{"compound": "1T-CrSe2", "method": "r2SCAN+rVV10", "R at λ = 450 nm [%]": 37, "R at λ = 550 nm [%]": 32, "R at λ = 633 nm [%]": 28, "R at λ = 650 nm [%]": 28}
{"compound": "NdRu2Si2", "space_group": "I4/mmm", "method": "r2SCAN", "R at λ = 450 nm [%]": 37, "R at λ = 550 nm [%]": 48, "R at λ = 633 nm [%]": 48, "R at λ = 650 nm [%]": 47}